DFT results

At the GGA-PBEsol level, Cu7Au2Zn3 in P321 shows a DOS within ~0.4 eV of E_F of 0.292 states/eV per atom.
According to LDA, HfZrTi2Si8 in No. 8 has a DOS within ~0.4 eV of E_F of 0.291 states/eV per atom.